According to DFT-PBEsol, a (001) film of Au3Ag4 (about 12 Å thick, with Pd for the outermost Ag) has a nearest-neighbor distance averaged over all atoms of 2.741 Å, a distance between the outermost atomic planes of 10.59 Å and a nearest-neighbor distance between a substituted site and the rest of the film of 2.716 Å. According to rVV10, Sb substituting for Te (site 2 of 3) in VPt3Se5Te3 (P3m1) (1 in 9) has a substitution energy of 0.1 eV.